GAM predicts that Ba<sub>4</sub>AgAu<sub>2</sub>Bi (space group R3m) (R3m ordering, 75% unlike pairs) (remark: doubtful: it includes the strain energy of another functional's geometry) has a formation energy of -0.42 eV atom⁻¹.

PET-MAD-S 1.6 (machine-learned potential) gives HgCd<sub>2</sub>SnS<sub>4</sub> (space group Cmmm) a formation energy of -0.51 eV atom⁻¹.

HSE06 predicts that NaUO<sub>4</sub> (space group R-3m) has a formation energy of -2.49 eV atom⁻¹.

rev-vdW-DF2 predicts that Mg2Ni3Si (space group R-3m) (remark: doubtful: it includes the strain energy of another functional's geometry) has a formation energy of -0.47 eV atom⁻¹.

PBEsol gives Mn<sub>3</sub>FePt<sub>4</sub> (space group P4/mmm) (remark: not the ground state) a formation energy of -0.21 eV atom⁻¹.

TPSS predicts that TaNb<sub>2</sub>Si<sub>2</sub> (space group P4/mbm) (remark: doubtful: it includes the strain energy of another functional's geometry) has a formation energy of -0.69 eV atom⁻¹.

HSE06 gives TlGaO<sub>2</sub> (space group Ima2) a formation energy of -1.46 eV atom⁻¹.

r²SCAN predicts that Pb3Te4 (space group C2/m) has a formation energy of -0.37 eV atom⁻¹.